When the (010) surface of MnVP2 (space group Pmn21) (5.3 Å film) is calculated with DFT (PBEsol) (remark: doubtful), the WF is 5.0 eV. We ran DFT (PBEsol) on the (001) surface of RhSn (space group P213) (7.7 Å film) and found that its WF is 4.5 eV. When the (11-20) facet of MoP (space group P-6m2) (8.0 Å thin film) is calculated with DFT (PBE), the WF is 4.4 eV. When VO2 (P21/c) is measured, the work function is 4.81 eV. We ran DFT (PBEsol) on the (001) surface of rutile VO2 (space group P42/mnm) (5.6 Å film) and found that its WF is 4.8 eV.